Calculated properties

crystal, symmetry, case, method, result
CoBe3O, P-4m2, -, r2SCAN, E_form -1.27 eV/atom
monoclinic Be4Ni3Al5O16, C2/m, -, HSE06, average volume per atom 8.2 Å^3/atom
tetragonal FeVSiO5, P4122, -, r²SCAN+U, crystal density 3.97 g/cm^3
cubic Li6BeI8, Fm-3m, (110) facet, r2SCAN, specific surface energy 0.04 J/m^2